When a Ga atom (bonded to 4 O at 1.82 to 1.87 Å) in amorphous InGaZnO4 (cooled at 270 K/ps) (defect-free, quenched sample 3) is calculated with r²SCAN (remark: such values missed their lab check; a learned potential made the glass), the ⁷¹Ga NMR quadrupolar coupling parameter C_Q is 8.4 MHz and the asymmetry parameter of the nuclear quadrupole interaction is 0.41.